Calculated properties

[DFT-r2SCAN] rhombohedral K₂Sn₂O₃, (0001) surface plane, top layer half a layer of K, then Sn: surface energy γ = 0.29 J/m²
[DFT-r2SCAN] CaAu₂ (Imma, orthorhombic), (011) surface plane, top layer Au, then CaAu: surface energy γ = 0.73 J/m²